The reaction AlCl3* + CH3CN(g) → AlCl3(CH3CN)* at a top Al atom (originally bonded to 3 O) on bare (0001) surface of α-Al2O3 (1.37 nm² cell) was studied in rev-vdW-DF2//r2SCAN+rVV10 (remark: not checked against measurements; a state may be metastable), where its reaction energy of the ligand's uptake equals 1.42 eV.

The reaction Hf* + F* + H(Me2amd)(g) → Hf(Me2amd)* + HF(g) (Me2amd = N,N'-dimethylacetamidinate) at a top Hf atom (originally bonded to 6 F; already out on the surface, 6.3 Å from its lattice site) on fluorinated m-HfO2(-111) with 18.3 F/nm² (in a rebuilt form of the surface, 1.31 nm² cell) was studied in ωB97M-V//r2SCAN+rVV10 (remark: not checked against measurements; the surface has many rebuilt forms, and lower ones may exist; the surface is metastable, as it has a lower form), where its reaction energy of the ligand's uptake equals -0.02 eV.